{"formula": "the gas-phase reaction V(NtBu)(OiPr)3 → V(NtBu)(OH)(OiPr)2 + propene", "xc": "ωB97M(2)//PBE0-D3(BJ)", "remark": "not checked against measurements", "reaction enthalpy at 298 K [kJ/mol]": 80.3}
{"formula": "alpha-SnO", "sg": "P4/nmm", "case": "Si-for-O substitution (Si_O), chemical potentials referenced to the elemental phases", "xc": "HSE06", "remark": "an unsure finite-size correction; not checked against measurements", "formation energy with Fermi level in mid gap [eV]": 6.54, "most stable charge with Fermi level in mid gap [e]": 0.00, "formation energy with Fermi level at valence band top (charge 0) [eV]": 6.54, "formation energy with Fermi level at valence band top (charge -2) [eV]": 7.14}
{"formula": "amorphous HfO2 surface with an OH density of 6.7 nm⁻²", "case": "reaction Ru(cymene)(chd) → Ru(cymene)* + chd (Ru(cymene)(chd) = (1,3-cyclohexadiene)(p-cymene)ruthenium), 10 Pa gas pressure, 1.19 nm² cell", "xc": "transition-state theory on rev-vdW-DF2//r2SCAN+rVV10", "remark": "this method missed its lab check on sticking probabilities; a lower path may exist; crowded by its periodic images; one patch of a glass that a learned potential made; with estimated vibrations", "log10 of the rate constant of the reaction from the adsorbed state in s⁻¹ (250 °C)": -18.8}
{"formula": "bare Mo(110)", "case": "N atom (in C2H6N; bonded to 2 C, and to 2 Mo of the surface; one of 2 alike) of reacted Sn(NMe2)4 (split into C4H12N2Sn (on Mo) and 2 × C2H6N (on Mo)), coverage 0.89 per nm²", "xc": "r2SCAN+rVV10", "remark": "other products may be lower", "shortest bond length N-C [Å]": 1.46, "longest bond length N-C [Å]": 1.47, "shortest bond length N-Mo (to the surface) [Å]": 2.15, "longest bond length N-Mo (to the surface) [Å]": 2.25, "height above the adsorbate-free surface's top heavy atom [Å]": 1.9}
{"formula": "HCl adsorbed on Ni-terminated δ-Ni2Si(100) (axes b < a < c)", "xc": "rev-vdW-DF2", "remark": "some starts fell apart, so it may be short-lived", "shortest bond from adsorbate Cl to surface Ni [Å]": 2.33, "Cl-H bond length within the adsorbate [Å]": 1.30}
{"formula": "LaGaO3 perovskite", "case": "Pnma cell relaxed at zero pressure then held fixed, pseudocubic frame with a ≤ b ≤ c, single-domain state at 0 K", "xc": "LDA", "lowest principal static permittivity": 24.1, "middle principal static permittivity": 24.5, "highest principal static permittivity": 29.2}
{"formula": "Si(001)-(2×1) surface terminated with hydrogen except at the reaction site", "case": "band of the twist of SiH2 bonded to Cl and Ge (one mode per cell) at the reacting site after the step SiH2Cl2(g) → SiH2Cl* + Cl* (at neighbouring atoms of two dimers in one row (bare Ge and bare Ge)), simulation cell of 2.4 nm²", "xc": "r2SCAN+rVV10", "remark": "the product may have lower forms", "harmonic wavenumber [cm-1]": 705, "harmonic wavenumber with D in place of H [cm-1]": 505}
{"formula": "β-Si3N4(0001) with surface group densities of 6.0 nm⁻² for OH and 6.0 nm⁻² for NH", "case": "etch step (*N)SiF3 + HF(g) + NH3(g) → *NH + NH3(g) + SiF4(g) (HF breaking the last Si-N back bond, with NH3 as the proton's relay; once the site has reacted with 2 HF), in-plane cell area of 1.50 nm²", "xc": "r2SCAN+rVV10", "remark": "one edge is a state of the slab's back; the surface is metastable, as it has a lower form", "highest occupied level of the slab (before the step, relative to vacuum) [eV]": -6.47, "lowest unoccupied level of the slab (before the step, relative to vacuum) [eV]": -1.87, "highest occupied level of the slab (after the step, with any gaseous product gone, relative to vacuum) [eV]": -5.89, "lowest unoccupied level of the slab (after the step, with any gaseous product gone, relative to vacuum) [eV]": -1.27}